{"formula": "NbNiSi2", "sg": "P4/nmm", "case": "neutral Si-on-Nb antisite, 32-atom cell, from the pure elements", "xc": "PET-OMat-S (machine-learned potential)", "formation energy [eV]": 4.14}